First-principles data

Task: estimate the r2SCAN+U result for the (01-12) surface of alpha-Fe2O3 (R-3c) (ending in O over Fe, from the bulk band edges).
Answer: E_vac − E_CBM 3.85 eV
As measured, Fe2O3 (α, R-3c) has an electron affinity of 4.5 eV.

Task: estimate the HSE result for the (10-11) 9R-barium ruthenium trioxide surface (BaO-terminated, with Ba beneath, from the bulk band edges).
Answer: E_vac − E_CBM 1.71 eV

Task: estimate the HSE result for the (001) monoclinic copper magnesium indium selenide CuMg2InSe4 surface (Cm) (Cu-terminated, with Se beneath, from the bulk band edges).
Answer: E_vac − E_CBM 4.01 eV

Task: estimate the r²SCAN result for the (100) surface of ScRhZn4 (F-43m) (ending in 2 Zn over Sc, from the bulk band edges).
Answer: E_vac − E_CBM 3.85 eV